Calculated properties

Task: estimate the ωB97M-V//ωB97X-D3(BJ) result for the gas-phase dissociative electron attachment e⁻ + Se(NH2)(NHtBu) → Se(NHtBu)⁻ + NH2 (remark: not checked against measurements).
Answer: thermochemical threshold energy at 0 K 0.85 eV

Task: estimate the r2SCAN+rVV10 result for a 5-atom Ag cluster on Mo(110), with half a layer of O in threefold hollows (2×1) (unreacted with the surface) (remark: this method missed its lab check; a larger cell may hold a lower, longer shape; the flat form isn't level).
Answer: energy of the heaped or upright form less the flat-lying form -0.05 eV

Task: estimate the rev-vdW-DF2 result for Co substituting for one N atom in the outermost layer of the TiN(100) surface (relaxed Co position: off-site) (remark: this method missed its lab check on pure metals; a lower state may have been missed).
Answer: substitution energy (Co taken from ferromagnetic solid Co, N returned to gaseous NH3 minus 3/2 H2) 3.31 eV

Task: estimate the optB88-vdW//rev-vdW-DF2 result for the reaction (CH3)3CNH2* → CH3C(CH2)(CH3)NH2* + H* on Ru(0001) precovered with 0.6 p-cymene per nm² (1.59 nm² cell, cymene: p-cymene) (remark: the same calculation in rev-vdW-DF2 missed its lab check on clean surfaces' barriers; any barrier to entering the layer is left out).
Answer: energy of the transition state relative to the gas-phase reactant -0.59 eV

Task: estimate the result of a mean-field microkinetic model on optB88-vdW//rev-vdW-DF2 (worse than guessing on published processes) for thermal ALD of TiSi2 on Si-terminated C49-TiSi2(021) (axes a < c < b) from Ti(N(CH3)2)2Cl2, then SiH4 (doses: 10 Pa for 2 s then 100 Pa for 10 s, with 5 s purges) (remark: this model missed its lab check; growth from the precursor alone may be false; the model has no sink for the precursor's carbon, so any that stays limits growth; some by-products' volatility is assumed; no growth of TiSi2, with solid Si3N4 favoured; that may be false, as this functional puts deposition too far uphill; the precursor alone deposits more if its residues can form a compound; not yet steady).
Answer: net Si growth per cycle (300 °C) 0.12 atoms/nm² and net Ti growth per cycle (300 °C) 0.058 atoms/nm²

Task: estimate the r2SCAN with a full core hole result for an O atom (neighbours Zn at 1.94 Å (which has 4 O), In at 2.10 Å (6 O), In at 2.13 Å (6 O), In at 2.32 Å (6 O)) in amorphous mixed oxide of indium, gallium and zinc in the atomic proportions 2:1:3 (melt-quench model no. 1, without defects, 1 eV smearing, energy calibration from the experimental ZnO peak position) (remark: not checked against measurements; a learned potential made the glass).
Answer: peak cross-section of the O K-edge absorption (1st of 3 peaks) 0.96 Mb, peak cross-section of the O K-edge absorption (2nd of 3 peaks) 0.96 Mb and peak cross-section of the O K-edge absorption (3rd of 3 peaks) 0.32 Mb

Q: What does HSE06 give for Mg on Hf's site near the interface of amorphous HfO2 on amorphous InGaZn4O7 (0.7 Å into the amorphous HfO2 from interface 1, at a site bonded to 5 O) (remark: one site in one model; involves a charge at which the stack's own anions bond to each other; not converged with the cell's size; this method missed its lab check)?
A: The transition level above valence band of amorphous InGaZn4O7 (+2/0) is 1.50 eV, the transition level below conduction band of amorphous InGaZn4O7 (+2/0) is 0.98 eV, the transition level above valence band of amorphous HfO2 (+2/0) is 1.22 eV, the transition level below conduction band of amorphous HfO2 (+2/0) is 4.33 eV, the transition level above valence band of amorphous InGaZn4O7 (0/-2) is 1.70 eV and the transition level below conduction band of amorphous InGaZn4O7 (0/-2) is 0.78 eV.

Q: What does r2SCAN give for a CuInP2S6-type monolayer of CuInP2Se6 (at -2% biaxial strain, uniform polarization reversal at fixed lattice) (remark: not checked against measurements)?
A: The switching barrier is 99.28 meV per 10-atom cell.

Q: What does r2SCAN with semicore states give for an O atom (bonded to 1 In, 1 Ga and 1 Zn at 1.84 to 2.01 Å) in amorphous mixed oxide of indium, gallium and zinc in the atomic proportions 1:1:4 (quenched sample no. 6, free of defects) (remark: such values missed their lab check; a learned potential made the glass; the sign means little, as η is near 1)?
A: The quadrupole coupling C_Q of ¹⁷O is 5.07 MHz.

Q: What does rev-vdW-DF2 with HSE06 band edges give for the point defect Pt_Ti in rhombohedral PZT 50/50 [R3m] (using elemental reference phases for the atomic chemical potentials) (remark: not checked against measurements)?
A: The formation energy with Fermi level in mid gap is 8.05 eV and the most stable charge with Fermi level in mid gap is 0.00 e.

Task: estimate the rev-vdW-DF2 result for an ordered monolayer of the phosphonic acid C8H19O3P (R-PO(OH)2 → RPO3* + H2, R = octyl) on bare Ag(111) (3.47 molecules per nm², 1 per cell).
Answer: number of gauche bonds in the tails 0 per cell, mean number of bonds to the surface 5 per molecule and mean bond length from the molecule's O to the surface's Ag 2.33 Å

Q: What does PBEsol (partly with r2SCAN force constants) + T-matrix and Boltzmann transport give for the point defect Sb_Ga in rhombohedral indium gallium zinc oxide [R3m] (ordered host, 1×10²⁰ defects per cm³ in charge state 0) (remark: the same calculation in r2SCAN missed its lab check; the real, disordered material conducts heat much less well)?
A: The mean phonon-defect scattering rate from the mass change alone (1.5 THz) is 0.39 ns⁻¹.

Task: estimate the harmonic transition-state theory on optB88-vdW//rev-vdW-DF2 result for SiHI* dissociation to SiH* + I* over Si-terminated HfSi(210) (lattice constants b < c < a) (remark: the same calculation in rev-vdW-DF2 missed its lab check on barriers).
Answer: log10 of the forward rate constant in s⁻¹ (200 °C) 11.9, log10 of the forward rate constant in s⁻¹ (300 °C) 12.0, log10 of the forward rate constant in s⁻¹ (400 °C) 12.1 and log10 of the backward rate constant in s⁻¹ (300 °C, per site at unit coverages) 11.2

Q: What does LAK ΔSCF on r2SCAN geometries give for an added F atom (bonded to 1 Ti at 2.10 Å and 2 Zr at 2.24 to 2.29 Å; 1.9 Å into the amorphous ZrO2 from the electrode's outer plane) at F on O's site (1.9 Å into the amorphous ZrO2 from the electrode's outer plane) in a stack of amorphous ZrO2 between TiN(001) electrodes with 5.2 more O per nm² (remark: atoms' shifts narrowly missed their lab check; one small model of the interface; the oxide's binding energies are probably too high)?
A: The core-level F 1s binding energy (from the Fermi level, calibrated to one measured line) is 685.94 eV.

Task: estimate the r2SCAN result for Nb migration by the vacancy mechanism in IrSi [Pnma] (on Ir's site, paired with a vacancy of Ir, axes b < a < c, rich limits set by the pure elements or spontaneous vacancies, ignoring other compounds) (remark: this method missed its lab check; an upper bound; diffusion in real samples may be far faster).
Answer: activation energy of diffusion with equilibrium vacancies (Ir-rich) 4.76 eV and activation energy of diffusion with equilibrium vacancies (Si-rich) 3.30 eV

Q: What does r2SCAN on r2SCAN+rVV10 geometries give for the adsorbed product of the step O-Ti(C5Me5)(OMe)2* + H2O → O-Ti(C5Me5)(OH)(OMe)* + MeOH (earlier: Ti(C5Me5)(OMe)3 binds at O-H and loses OMe as MeOH) on hydroxylated anatase TiO2(001) surface (4.7 terminal OH/nm²) (areal coverage of 0.78 per square nanometer) (remark: the real surface's full reconstruction is left out; the product may have lower forms)?
A: The shift of the vacuum level by the adsorbate (relative to the adsorbate-free surface) is -1.49 eV.

Q: What does r2SCAN give for the 11 non-hydroxyl O atoms (those within 4 Å of the defect) at interstitial H (charge -1; as a hydroxyl; nearest metals Zn at 2.5 Å, Ga at 2.5 Å, Zn at 2.6 Å, Ga at 2.7 Å and Zn at 2.8 Å) in non-crystalline Ga-Zn oxide of metal composition Ga:Zn = 1:2 (remark: not checked against measurements; a learned potential made the glass; it may ionize in a larger cell; metals trap two of the electrons, and in HSE06 such forms are almost never as stable as charge +1; without the cell's charged background, about 0.2 eV higher per unit of positive charge)?
A: The mean initial-state O 1s binding-energy shift (relative to the same atoms without the defect) is -0.20 eV.

Q: What does PBEsol (partly with r2SCAN force constants) + T-matrix and Boltzmann transport give for the point defect H_P in zinc-blende boron phosphide [F-43m] (defect charge -1, spin moment 1 μ_B, off-site H configuration, n_def = 1×10²⁰ cm⁻³, scattering by free carriers excluded) (remark: the same calculation in r2SCAN missed its lab check on dopants that give free carriers; leaves out scattering by the defect's spin or reorientation; from a small supercell, whose images affect the defect strongly)?
A: The lattice thermal conductivity at 300 K (free paths limited by boundaries to 20 nm) is 23.2 W/(m K), the lattice thermal conductivity at 300 K (free paths limited by boundaries to 100 nm) is 44.3 W/(m K) and the lattice thermal conductivity at 300 K (free paths limited by boundaries to 1000 nm) is 68.1 W/(m K).

Task: estimate the r2SCAN on HSE06 geometries result for the point defect Zr_Mg in cubic magnesium oxide [Fm-3m] (charge 0, spin 1, about D4h symmetry, nucleus: O with 6 Mg at 2.08 to 2.12 Å, 4.73 Å from the atom with the most spin, mean of 8 alike).
Answer: quadrupole coupling eQVzz/h of ¹⁷O 0.31 MHz and net spin on the atom (in its Voronoi cell) 0.001 electrons

Task: estimate the r2SCAN-D4//ωB97X-D3(BJ) result for the formation of IrH2I(CO)3 from IrH(CO)3 and HI by gas-phase oxidative addition (remark: the same calculation in ωB97M-V missed its lab check on activation energies).
Answer: activation enthalpy at 298 K (from separated reactants, singlet path) -42.2 kJ/mol

Q: What does harmonic transition-state theory on optB88-vdW//rev-vdW-DF2 give for the reaction SiH4* → SiH3* + H* on Si-terminated NiSi2(111) precovered with 15.6 Ni per nm² (1.15 nm² cell) (remark: the same calculation in rev-vdW-DF2 missed its lab check on clean surfaces' barriers)?
A: The log10 of the forward rate constant in s⁻¹ (200 °C) is 12.3, the log10 of the forward rate constant in s⁻¹ (300 °C) is 12.3, the log10 of the forward rate constant in s⁻¹ (400 °C) is 12.4, the log10 of the backward rate constant in s⁻¹ (300 °C, per site at unit coverages) is 12.0 and the log10 of the reaction probability per collision from the gas (300 °C) is 0.0.

Q: What does HSE06 + one-dimensional multiphonon theory give for a vacancy of Si next to interstitial H in α-quartz SiO2 [P3221] (net spin 1 μB at charge 0 and 0 μB at charge -1, in a metastable form at charge -1) (remark: depends on where the coupling is taken; such values missed their lab check badly, and real capture can be far faster)?
A: The direct multiphonon capture cross-section at 300 K (electron capture at charge 0) is 1.4e-20 cm², the direct multiphonon capture cross-section at 150 K (electron capture at charge 0) is 1.2e-20 cm², the direct multiphonon capture cross-section at 450 K (electron capture at charge 0) is 2.4e-20 cm², the direct multiphonon capture coefficient at 300 K (electron capture at charge 0) is 2.3e-13 cm³/s and the activation energy of the capture cross-section near 300 K (electron capture at charge 0) is 0.02 eV.

Task: estimate the r2SCAN molecular dynamics result for the recoil ejection of Hf from the surface of reconstructed clean monoclinic HfO2(001) after O → 2 F replacement at a density of 2.8 per nm² (kick along the outward normal to the Hf atom, which has 4 Hf-O and 2 Hf-F bonds to the surface and lies 1.21 Å below the highest atom, 1.06 nm² cell at 0 K, one trajectory after a recoil of 17.24 eV, the departing fragment being the kicked atoms with any ligands that hung on them, less any that have broken away).
Answer: greatest force pulling the departing fragment back 6.82 eV/Å and rise of the departing fragment at the greatest force 0.58 Å

Task: estimate the RPBE on r2SCAN geometries result for the recoil ejection of O from the surface of amorphous Al2O3 (bare surface) (outward normal impulse on an outermost oxygen atom bound to the surface via 2 aluminum neighbors, 1.11 nm² simulation cell at 0 K) (remark: not checked against measurements; a learned potential made the glass).
Answer: frozen-atom removal energy (to take neutral O far away with every atom frozen) 7.95 eV

Q: What does LAK with a full core hole on r2SCAN geometries give for an O atom (neighbours Zn at 1.94 Å (which has 3 O), Zn at 2.01 Å (4 O), Zn at 2.02 Å (4 O), Zn at 2.15 Å (4 O); 1.52 Å from the defect) at an O vacancy (charge +2; the missing O was bonded to 4 Zn; nearest metals Zn at 1.8 Å, Zn at 1.9 Å, Zn at 2.0 Å, Zn at 2.1 Å and Zn at 3.0 Å) in non-crystalline In-Zn oxide of metal composition In:Zn = 1:3 (remark: such values missed their lab check; a learned potential made the glass)?
A: The shift of the onset of the O K-edge absorption (relative to the same atom without the defect) is -0.16 eV and the shift of the centroid of the O K-edge absorption (relative to the same atom without the defect) is -0.30 eV.

Q: What does HSE06-D3(BJ)//r2SCAN+rVV10 with a CCSD(T) cluster correction give for the etch step (*Si)(*SiH)2SiCl + HF(g) → (*Si)(*SiH)SiClF + *SiH2 (HF breaking the Si-Si chain bond) on Si(110) surface with each topmost Si atom bonded to one H atom (lateral cell size: 1.25 nm²) (remark: not checked against measurements)?
A: The adsorption energy before reaction (negative if bound) is -0.17 eV and the reaction energy (from the separated reactants to the product) is 0.27 eV.

Q: What does ωB97X-D3(BJ) give for the gas-phase oxidative addition Rh(EtCp)(CO) + HF → RhH(EtCp)F(CO)?
A: The reaction entropy at 298 K and 1 bar is -148.8 J/(mol K) and the zero-point contribution to the reaction enthalpy is 7.5 kJ/mol.

Task: estimate the PBE0-D4//rev-vdW-DF2 result for solid CB4F6O (SMILES [O+]#C[B-](B(F)F)(B(F)F)B(F)F) (P21/c phase, molecular solid, 8 formula units in each primitive cell) (remark: the same calculation in rev-vdW-DF2 missed its lab check on differences between like compounds).
Answer: static sublimation energy (no vibrations) 68.5 kJ/mol, sublimation enthalpy at 298 K 63.9 kJ/mol and D4 dispersion part of the static sublimation energy 50.8 kJ/mol

Q: What does HSE06 on r2SCAN geometries give for Ce-substituted In2O3 (Ia-3, 6.25% of the In sublattice, dopant concentration 1.9×10²¹ cm⁻³) (neutral dopants periodically arranged on sites of symmetry 2 with 6-fold oxygen coordination, undoped lattice constants from r2SCAN, SOC omitted) (remark: this method missed its lab check; another form is close in energy, and other methods may prefer it; dopant states pin the Fermi level, so the carrier count is an estimate)?
A: The calculated change in the band gap on doping (between the host-like band edges) is 0.294 eV.

Task: estimate the PBEsol on HSE06 geometries result for the Zr_Al-Si_Al associate in wurtzite aluminum nitride [P6_3mc] (charge 0, spin 1, about C1 symmetry, nucleus: Al with 4 N at 1.83 to 1.90 Å, 3.21 Å from the atom with the most spin) (remark: the isotropic part lacks core polarization).
Answer: isotropic ²⁷Al hyperfine coupling a 15.4 MHz and axial ²⁷Al hyperfine coupling b (A∥ = a + 2b) 0.67 MHz

Q: What does HSE06 ΔSCF give for an O atom (bonded to 1 Si at 1.63 Å and 2 Hf at 2.10 to 2.40 Å; 2.3 Å from the defect's centre; 0.3 Å into the amorphous HfO2 from the SiO2/HfO2 interface nearest the channel's upper face) at an O vacancy (charge 0; 0.9 Å into the amorphous HfO2 from the SiO2/HfO2 interface nearest the channel's upper face) in a stack of HfO2/SiO2 on Si(110) (remark: atoms' shifts narrowly missed their lab check; one small model of the interface)?
A: The core-level O 1s binding-energy shift (relative to the same atom without the defect) is 0.35 eV.

Q: What does DLPNO-CCSD(T)/CBS//B3LYP-D4 plus ωB97M-V/SMD solvation give for the aqueous cleavage of the Si-Si bond of Si(SiH3)2F-SiH3 (a cluster model of silicon) by acid hydrolysis with H3O⁺ (3 further explicit waters, etchant at 1 mol/L, associative path) (remark: this method missed its lab check; the change with temperature is unreliable; probably too high, as the hydronium must stay beside the bond)?
A: The log10 of the Eyring rate per bond in s⁻¹ (80 °C, 1 mol/L of etchant) is -16.2 and the log10 of the Eyring rate per bond in s⁻¹ (160 °C, 1 mol/L of etchant) is -12.8.